First-principles data

As2BIn (space group #115) by PBE => density 5.479 g/cm³, mean distance to the nearest neighbour 2.302 Å, lattice constant a 3.784 Å, lattice constant c 5.831 Å, mean distance from the In site to its 4 nearest neighbours 2.606 Å